crystal & space group & functional & result \\
\hline
H6N2RbSe & C2/c & r²SCAN+rVV10 & orbital-resolved DOS at EF for N 2p (eV⁻¹ per N atom) 0.001; orbital-resolved DOS at EF for H 1s (eV⁻¹ per H atom) 0.00; orbital-resolved DOS at EF for Se 4p (eV⁻¹ per Se atom) 0.078 \\
GaPtSc & Pnma & r²SCAN & orbital-resolved DOS at EF for Sc 3d (eV⁻¹ per Sc atom) 0.56; orbital-resolved DOS at EF for Pt 5d (eV⁻¹ per Pt atom) 0.18; orbital-resolved DOS at EF for Ga 4s (eV⁻¹ per Ga atom) 0.033; orbital-resolved DOS at EF for Ga 4p (eV⁻¹ per Ga atom) 0.39 \\
Ca3Cu7Pd2 & R-3m & r²SCAN & orbital-resolved DOS at EF for Ca 3d (eV⁻¹ per Ca atom) 0.38; orbital-resolved DOS at EF for Pd 4d (eV⁻¹ per Pd atom) 0.17; orbital-resolved DOS at EF for Cu 3d (eV⁻¹ per Cu atom) 0.12 \\
Ga5La4Pd2 & P2/m & r²SCAN & orbital-resolved DOS at EF for La 5d (eV⁻¹ per La atom) 0.81; orbital-resolved DOS at EF for La 4f (eV⁻¹ per La atom) 0.11; orbital-resolved DOS at EF for Pd 4d (eV⁻¹ per Pd atom) 0.13; orbital-resolved DOS at EF for Ga 4s (eV⁻¹ per Ga atom) 0.035; orbital-resolved DOS at EF for Ga 4p (eV⁻¹ per Ga atom) 0.52 \\
InP3 & R-3m & r²SCAN & orbital-resolved DOS at EF for In 5s (eV⁻¹ per In atom) 0.032; orbital-resolved DOS at EF for In 5p (eV⁻¹ per In atom) 0.025; orbital-resolved DOS at EF for P 3p (eV⁻¹ per P atom) 0.11 \\
NpIr5P2 & Immm & r²SCAN & orbital-resolved DOS at EF for Np 6d (eV⁻¹ per Np atom) 0.14; orbital-resolved DOS at EF for Np 5f (eV⁻¹ per Np atom) 0.33; orbital-resolved DOS at EF for Ir 5d (eV⁻¹ per Ir atom) 0.28; orbital-resolved DOS at EF for P 3p (eV⁻¹ per P atom) 0.051 \\
Ti3GaC & Cmmm & r²SCAN & orbital-resolved DOS at EF for Ti 3d (eV⁻¹ per Ti atom) 0.81; orbital-resolved DOS at EF for Ga 4s (eV⁻¹ per Ga atom) 0.009; orbital-resolved DOS at EF for Ga 4p (eV⁻¹ per Ga atom) 0.064; orbital-resolved DOS at EF for C 2p (eV⁻¹ per C atom) 0.045 \\
GeIr2Zn & P4/mmm & r²SCAN & orbital-resolved DOS at EF for Ir 5d (eV⁻¹ per Ir atom) 0.43; orbital-resolved DOS at EF for Zn 3d (eV⁻¹ per Zn atom) 0.007; orbital-resolved DOS at EF for Ge 4s (eV⁻¹ per Ge atom) 0.070; orbital-resolved DOS at EF for Ge 4p (eV⁻¹ per Ge atom) 0.15 \\